Computed values

[r2SCAN] Cu2Fe2Pd7 (C2/m): local magnetic moment on Fe = 3.46 μB, local magnetic moment on Cu = 0.06 μB